Q: What does r2SCAN+rVV10 give for ZnCr2ZrSe6 [Cm]?
A: The mean atomic volume is 22.2 Å3/atom.

Task: estimate the r²SCAN result for Lu3MgN [Pm-3m].
Answer: formation energy from the elements -0.81 eV atom⁻¹

Task: estimate the r²SCAN result for Ca2MnCuZn2Si2 [Pmmn].
Answer: computed bandgap 0.00 eV

Task: estimate the HSE06+D3 result for (CH4ON2)2(As4O6) [P-4m2].
Answer: total magnetic moment per atom 0.00 μB per atom

Q: What does r²SCAN give for Ni11Ir [P4/nmm]?
A: The modulus of elasticity in shear is 111 GPa and the E-modulus is 285 GPa.

Task: estimate the r²SCAN result for Mg3FeInN4 [P-1].
Answer: mean atomic volume 12.2 Å3/atom

Q: What does PET-MAD, harmonic, on a structure that the potential relaxed and DFT didn't give for ZrNbMoN5 [Pnma]?
A: The minimum optical mode frequency at Γ from a machine-learning force field (MLFF, imaginary modes negative) is -56 cm-1, the MLIP highest zone-center phonon frequency without the non-analytical correction is 956 cm-1, the lowest cell-doubling zone-boundary phonon frequency (MLIP, imaginary modes shown as negative) is -53 cm-1, the most negative phonon frequency (MLIP, 0 if no imaginary modes) is -56 cm-1 and the maximum phonon frequency (machine-learning potential) is 956 cm-1.

Q: What does r²SCAN give for K3CaY3Te7 [P3m1]?
A: The modulus of elasticity in shear is 18 GPa and the E-modulus is 46 GPa.